First-principles data

Task: estimate the HSE06 hybrid DFT result for Cu3Au-type InNi3 (+2.4% axial strain along [001] at fixed cross-section) (remark: without LO-TO splitting).
Answer: highest zone-center phonon frequency 241 cm⁻¹

Q: What does PET-MAD-S 1.6+D3(BJ) (machine-learned potential) give for HfS2Se2Zr (Cm, No. 8) (+1% axial strain in the [010] direction) (remark: without LO-TO splitting)?
A: The highest zone-center phonon frequency is 300 cm⁻¹.